When an ordered monolayer of the amine C10H6F17N (R-NH2 → RNH2*, R = 1H,1H,2H,2H-perfluorodecyl) on Cu(111) (clean surface) (Γ = 2.6 molecules nm⁻², 1/cell) is calculated with optB88-vdW on rev-vdW-DF2 geometries (remark: not checked against measurements; noisy by about 0.05 eV), the work function of the unfunctionalized surface is 5.09 eV.
When an ordered monolayer of the alcohol C18H38O (R-OH → RO* + ½ H2, R = octadecyl) on Mo(110) (clean surface) (Γ = 4.77 molecules nm⁻², 1/cell) is calculated with optB88-vdW on rev-vdW-DF2 geometries (remark: not checked against measurements; noisy by about 0.05 eV), the work function of the unfunctionalized surface is 4.85 eV.